We ran DFT-r2SCAN on vacancy-assisted silicon migration in tantalum diboride (P6/mmm, hexagonal) (occupying the Ta lattice site, associated with a missing Ta atom) and found that its Bader charge of Si (in the lowest state) is 1.61 e, its magnetic moment of Si (in the lowest state) is 0 μB, its relaxation volume (in the lowest state) is -2.9 Å³ and its shortest Si-B distance (in the lowest state) is 1.93 Å. We ran r²SCAN on r²SCAN+rVV10 geometries on a Si atom (bonded to 2 N and 2 C) of intact adsorbed SiMe2(NMe2)2 on bare β-Ga2O3(010) (coverage 0.73 per nm²) (remark: the surface is metastable, as it has a lower form; at best metastable, as a reacted form is lower) and found that its Bader charge of Si (ground state) is 2.87 e, its Bader charge of Si (with the core hole, counting its charge) is 2.19 e and its adsorbate's gain of Bader electrons with the core hole (which overstates the charge transfer) is 0.18. When a Si atom (in C3H9Si; bonded to 3 C, and to 3 Cu of the surface) of the adsorbed product of the step SiHMe3 → SiMe3* + H* on adsorbate-free Cu(111) (adsorbed at an areal density of 1.14/nm²) is calculated with r²SCAN on r²SCAN+rVV10 geometries (remark: the product may have lower forms), the Bader charge of Si (ground state) is 2.03 e, the Bader charge of Si (with the core hole, counting its charge) is 1.11 e and the adsorbate's gain of Bader electrons with the core hole (which overstates the charge transfer) is 0.84. When a defect pair of a nitrogen interstitial and sulfur substituting for carbon in 4H-silicon carbide (P63mc, hexagonal) (4H host, defect of charge +1 at the C site having 4 Si atoms between 1.88 and 1.90 Å away) is calculated with DFT-r2SCAN, the Bader charge of Si (one atom 1.6 Å from the defect's centre) is 2.74 e, the Bader charge of Si (one atom 1.8 Å from the defect's centre) is 2.73 e, the Bader charge of C (one atom 2.0 Å from the defect's centre) is -1.65 e, the Bader charge of C (mean over 2 atoms 2.6 Å from the defect's centre) is -2.72 e, the Bader charge of Si (one atom 2.7 Å from the defect's centre) is 2.82 e and the Bader charge of Si (one atom 2.8 Å from the defect's centre) is 2.77 e. When a Si atom (in Cl2HSi; bonded to H and 2 Cl, and to N of the surface) of reacted SiHCl3 (split into Cl2HSi (on Ga and N) and Cl (on Ga)) on bare GaN(10-10) (coverage 1.01 per nm²) is calculated with r²SCAN on r²SCAN+rVV10 geometries (remark: other products may be lower), the Bader charge of Si (ground state) is 2.82 e, the Bader charge of Si (with the core hole, counting its charge) is 2.26 e and the adsorbate's gain of Bader electrons with the core hole (which overstates the charge transfer) is 0.45. When a Si atom (in Cl2Si; bonded to 2 Cl, and to 2 Si of the surface) of the adsorbed product of the step SiCl3* → SiCl2* + Cl* (earlier: Si2Cl6 dissociates at its bond to SiCl3; SiCl3 = trichlorosilyl) on clean Si(100)-p(2×2) with buckled dimers (adsorbed at an areal density of 0.85/nm²) is calculated with r²SCAN on r²SCAN+rVV10 geometries (remark: the product may have lower forms), the Bader charge of Si (ground state) is 1.41 e, the Bader charge of Si (with the core hole, counting its charge) is 0.54 e and the adsorbate's gain of Bader electrons with the core hole (which overstates the charge transfer) is 1.15.